First-principles data

At the PBEsol on rescaled r²SCAN geometries level, S bound to the Al vacancy in NbAl3 intermetallic (I4/mmm) (energetically preferred site on the Al sublattice) (remark: not checked against measurements) shows a common logarithm of the vacancy content per matrix atom that puts half of the S in S–vacancy complexes at 100 °C of -59.0, a common logarithm of the vacancy content per matrix atom that puts half of the S in S–vacancy complexes at 400 °C of -33.2 and a common logarithm of the vacancy content per matrix atom that puts half of the S in S–vacancy complexes at 800 °C of -21.3.